DFT results

pristine TiN(100), bis(ethylcyclopentadienyl)ruthenium adsorbed on a full inhibitor layer of chlorotrimethylsilane (bound by SiMe3Cl → SiC3H9* + Cl*; 2.2 per nm²), 1.78 nm² cell
functional: transition-state theory on r2SCAN+rVV10
remark: not checked against measurements; with estimated vibrations
k_B T² d ln k_des/dT for molecular desorption at 250 °C: 0.67 eV
base-10 logarithm of the Arrhenius A factor for non-dissociative desorption in s⁻¹ at 250 °C: 18.2
log10 of the rate constant for non-dissociative desorption in s⁻¹ at 150 °C: 10.3
log10 of the rate constant for non-dissociative desorption in s⁻¹ at 250 °C: 11.8
log10 of the rate constant for non-dissociative desorption in s⁻¹ at 350 °C: 12.8

methylated amorphous SiO2 with 2.8 Si-CH3/nm² and 1.4 OH/nm² (model of SiOCH), reaction O-H* + SiMe3(NHSiMe3) → O-SiMe3* + SiMe3(NH2) (SiMe3(NHSiMe3) = hexamethyldisilazane), 1.45 nm² cell
functional: r2SCAN+rVV10
remark: one patch of a glass that a learned potential made; the slab may have a lower form
d(Si–O) of the new bond in the product: 1.66 Å

non-crystalline InGaZnO4 formed by cooling at 270 kelvin per picosecond, Ga atom (bonded to 4 O; 3.47 Å from the defect) at interstitial H (charge +1; as a hydroxyl; nearest metals Ga at 2.6 Å, Zn at 2.7 Å, In at 2.7 Å, In at 3.0 Å and In at 3.0 Å)
functional: r2SCAN
remark: not checked against measurements; a learned potential made the glass; includes a lasting rearrangement of the glass; without the cell's charged background, about 0.2 eV higher per unit of positive charge; with the core hole its sign may differ
initial-state Ga 1s core-level shift (CLS) from the mean Ga binding energy in the defect-free film: -0.07 eV
initial-state Ga 1s core-level binding energy shift relative to the same atom in the defect-free structure: -0.16 eV

In-Ga-O in the amorphous phase (In:Ga at. ratio 1:5), O atom (neighbours Ga at 1.80 Å (which has 4 O), Ga at 1.85 Å (5 O), Ga at 1.93 Å (5 O)), defect-free, quenched sample 1
functional: HSE06 ΔSCF on r2SCAN geometries
remark: not checked against measurements; a learned potential made the glass
O 1s chemical shift in binding energy, referenced to the average of all O sites in the defect-free film: -0.19 eV

Mo [Im-3m], dissolved Ti
functional: PBEsol on r2SCAN geometries
remark: the same calculation in r2SCAN missed its lab check on differences between solutes
activation energy for vacancy-mediated diffusion at equilibrium, referenced to the most stable site: 4.38 eV

otherwise saturated H/Si(110) surface, reaction SiH2CH3* + H* → SiH2* + CH4(g) (elimination from an adsorbed fragment; the group's CH3 leaves with the other site's H) at two bonded surface atoms (Si-SiH2CH3 and Si-H), 1.25 nm² cell
functional: RPBE//r2SCAN+rVV10
remark: not checked against measurements; the path's product lies well above the lowest
reaction energy (to the adsorbed products, before desorption): 1.90 eV

amorphous Ta3N5
functional: HSE06 on r2SCAN+rVV10 cells
remark: a learned potential made the glass
theoretical HOMO-LUMO gap, band tails counted: 2.33 eV

gaseous NCl3, name: nitrogen trichloride
functional: CCSD(T)//ωB97X-D3(BJ)
remark: not checked against measurements
IP_ad: 9.69 eV
EA_vert: 0.92 eV
AEA to a markedly elongated anion structure: 2.30 eV
vertical detachment energy of the anion (strongly elongated geometry): 3.58 eV

Si(110)–SiO2 interface model 2, Si atom (bonded to 2 O at 1.64 Å and 2 Si at 2.34 Å; 1.5 Å into the Si from the interface) in a stack
functional: PBEsol ΔSCF on HSE06 geometries
remark: atoms' shifts narrowly missed their lab check; one small model of the interface; the frozen core made Si's shifts 12% too large in test molecules
core-level shift (CLS) of Si 2p from its mean binding energy at interior sites of the silicon layer: 1.55 eV
Si 2p XPS shift (initial-state part, referenced to the average peak position inside the Si): 0.86 eV
core-hole screening contribution to the Si 2p shift with respect to the average line inside the elemental silicon: 0.69 eV

surface reaction CH3NC_ads → CH2NC_ads + H_ads on single-crystal Ni(111)
functional: rev-vdW-DF2
C–H distance in the transition state, breaking bond: 1.58 Å
abs(ν_imag) at the TS, rigid slab: 887 cm-1
Bader charge on the adsorbate in the transition state (net): -0.58 e
change in forward activation energy on including zero-point energy: -0.15 eV

clean NiSi(010) surface (indexed in Pnma with b as the shortest axis), surface Ni atom (bonded to 5 Si, and to Cl of the adsorbate; level with the adsorbate-free surface's top heavy atom) beside intact adsorbed MoCl5, coverage 0.89 per nm²
functional: RPBE ΔSCF on r2SCAN+rVV10 geometries
remark: its lab check passed, but had no case like this; the thin slab distorts; the surface is metastable, as it has a lower form; partly dissociated, with a bond stretched by over 18%; at best metastable, as a reacted form is lower
ΔBE(Ni 2p3/2) vs. the substrate peak: -1.08 eV

Pca2₁ HfO2 with Gd on 6.25% and Ta on 6.25% of the cation sites, stress-free, one quasi-random Hf28Gd2Ta2O64 cell, uniform polarization reversal with the polar and spacer layers swapping roles
functional: r2SCAN
remark: not checked against measurements; another path to the same state is lower
ferroelectric switching barrier: 51.8 meV per formula unit

In-Ga-O in the amorphous phase (In:Ga at. ratio 3:1), O atom (bonded to 3 In and 1 Ga; to 2 In and 1 Ga without the defect; 3.61 Å from the defect) at interstitial H (charge +1; as a hydroxyl; nearest metals In at 2.7 Å, In at 2.8 Å, In at 2.8 Å, In at 3.0 Å and In at 3.0 Å)
functional: LAK on r2SCAN geometries
remark: such values missed their lab check; a learned potential made the glass; includes a lasting rearrangement of the glass
C_Q(¹⁷O): 3.67 MHz

cubic ZrRu3C (zirconium ruthenium carbide) [Pm-3m, no. 221], r2SCAN structure
functional: r2SCAN
product of bulk resistivity and electron mean free path, ρ₀λ, for constant mean free path: 16.5 ×10⁻¹⁶ Ω m²

complexation reaction [SnCl4(H2O)2] + Cl⁻ ⇌ [SnCl5(H2O)]⁻ + H2O in aqueous solution
functional: PBE0-D3(BJ)/SMD//B3LYP-D4 with 12 explicit outer waters
remark: the same calculation in ωB97M-V/SMD missed its lab check; the method's mean absolute error on like measurements is 2.2 log units
log10 of the stability constant at 25 °C: -4.0

fifth transition state in the aqueous cleavage of the Si-O bond of SiF3-OSi(OH)3 (a cluster model of SiO2) by NH3, 3 further explicit waters, etchant at 1 mol/L, associative path; at this point: Si-O breaks
functional: ωB97M-V/SMD//B3LYP-D4
Si-O Wiberg bond order (bond to the leaving group): 0.11
IAO charge on the central Si atom: 1.99 e
IAO atomic charge on the departing O atom: -0.90 e